Q: What does transition-state theory on r2SCAN+rVV10 give for the reaction O-H* + HfCl4 → O-HfCl3* + HCl on amorphous SiO$_{2}$ with 4.1 OH/nm² (1.45 nm² supercell, gas pressure 10 Pa) (remark: not checked against measurements; one patch of a glass that a learned potential made; the slab has a lower form)?
A: The E$_{a}$ for desorption of the gaseous product (Arrhenius, 250 °C) is 0.42 eV, the lg(A/s⁻¹), desorption of the gaseous product, T = 250 °C is 15.6 and the 250 °C desorption rate constant of the gaseous product, as log10(k/s⁻¹) is 11.6.

Q: What does transition-state theory on ωB97M-V//r2SCAN+rVV10 give for the reaction Ru(chd)(CO)3 → Ru(chd)(CO)2* + CO (Ru(chd)(CO)3 = tricarbonyl(1,3-cyclohexadiene)ruthenium) at a full inhibitor layer of butanal (bound by butanal → C4H8O*; 0.9 per nm²) on amorphous Si$_{3}$N$_{4}$ surface with 4.3 NH$_{2}$ nm⁻² and 4.3 NH nm⁻² (1.16 nm² supercell, gas pressure 10 Pa) (remark: not checked against measurements; its edge-sharing tetrahedra may be unusually reactive; one patch of a glass that a learned potential made; the slab has a lower form; with estimated vibrations)?
A: The E$_{a}$ for desorption of the gaseous product (Arrhenius, 250 °C) is 0.15 eV and the 250 °C desorption rate constant of the gaseous product, as log10(k/s⁻¹) is 12.5.

Q: What does transition-state theory on optB88-vdW//r2SCAN+rVV10 give for the reaction C5H13O3Si* + H* → C5H14O3Si at a full inhibitor layer of trimethoxy(propyl)silane (bound by Si(nPr)(OMe)3 + H* → SiC5H13O2* + CH4O; 2.5 per nm²) on amorphous HfO2 with 6.7 OH per nm² (1.19 nm² cell) (remark: r2SCAN+rVV10 missed its lab check on layers' densities and losses; one patch of a glass that a learned potential made)?
A: The E$_{a}$ for desorption of the gaseous product (Arrhenius, 250 °C) is 1.16 eV and the 250 °C desorption rate constant of the gaseous product, as log10(k/s⁻¹) is 8.8.

Task: estimate the transition-state theory on HSE06-D3(BJ)//r2SCAN+rVV10 result for the reaction O-H* + HfCpCl3 → O-Hf(C5H5)Cl2* + HCl (HfCpCl3 = trichloro(cyclopentadienyl)hafnium) on amorphous Al$_{2}$O$_{3}$ with 7.2 OH/nm² (1.11 nm² supercell, gas pressure 10 Pa) (remark: not checked against measurements; one patch of a glass that a learned potential made; other bonds change too; the slab has a lower form; with estimated vibrations).
Answer: E$_{a}$ for desorption of the gaseous product (Arrhenius, 250 °C) 0.50 eV and 250 °C desorption rate constant of the gaseous product, as log10(k/s⁻¹) 10.5